DFT results

At the r2SCAN level, Ti4W2In3C3 [C2/c] shows a computed Eg of 0.00 eV.

At the HSE06 level, Ba2MnPd3Sb4 [P-4m2, tetragonal] shows a computed Eg of 0.00 eV.

At the HSE06 level, PbTcO4F [C2/m, monoclinic] shows a computed Eg of 3.31 eV.

At the HSE06 level, Ba2Ti3Nb4O18 [P21/c] shows a computed Eg of 4.35 eV.

According to HSE06, Rb3NaCe2Te6 [C2/m] has a computed Eg of 1.45 eV.

According to HSE06, Rb2HgCdBr6 [C2/m, monoclinic] has a computed Eg of 1.75 eV.

According to r2SCAN, Y2Zn2In3 [Cmcm, orthorhombic] has a computed Eg of 0.00 eV.

According to r2SCAN+U+rVV10, RbLiWBr6 [C2/c, monoclinic] has a computed Eg of 1.46 eV.

According to r2SCAN, SrCu2ZnGa [Imm2, orthorhombic] has a computed Eg of 0.00 eV.

At the r2SCAN+rVV10 level, Sr3Rh2Sb4 [C2/m] shows a computed Eg of 0.00 eV.

At the HSE06 level, NaAgUSe3 [Cmcm] shows a computed Eg of 2.16 eV.

According to r2SCAN+U, K2CoP4O12 [Cc, monoclinic] has a computed Eg of 3.88 eV.

At the HSE06 level, C5H8AgBrN2 [C2/c, monoclinic] shows a computed Eg of 4.03 eV.

According to GW (G₀W₀@r2SCAN), monoclinic LaTaO4 [P21/c] has a computed Eg of 5.48 eV.

According to r2SCAN+rVV10, Sr2BiGaTe5 [Cmc2_1, orthorhombic] has a computed Eg of 0.87 eV.

At the HSE06 level, CsNpBr4 [Cmcm, orthorhombic] shows a computed Eg of 3.75 eV.